Simulation summary

We ran LDA on r2SCAN+rVV10 geometries on an unsupported 8-cation-layer HfO₂ (001) slab cleaved from the tetragonal P42/nmc phase (Miller indices referred to a 3.6 × 3.6 × 5.2 Å cell, 2 H₂O adsorbed per 25 Å² surface cell on each side) (remark: not checked against measurements; it may have no barrier to the lower form; sensitive to the arrangement of H; only metastable) and found that its unsigned vacuum potential jump ΔV_vac between opposite faces is 0.00 eV.
We ran PBEsol on r2SCAN+rVV10 geometries on a substrate-free Hf₀.₅Zr₀.₅O₂ film 8 cation layers thick, cut parallel to the (110) plane of the monoclinic P21/c crystal (interleaved Hf and Zr planes, both faces modified with 1 NH-for-O replacement(s) each per 38 Å² cell) (remark: not checked against measurements; sensitive to the arrangement of H) and found that its unsigned vacuum potential jump ΔV_vac between opposite faces is 0.05 eV.